- cubic Hf₃InB(111) slab (space group No. 221), terminated by half a plane of B, with Hf₃In beneath: r2SCAN outward relaxation of surface B atoms relative to the slab center -0.07 Å
- α-PtBi₂(001) slab, Bi-terminated, with Pt beneath: r²SCAN+rVV10 outward relaxation of surface Bi atoms relative to the slab center -0.10 Å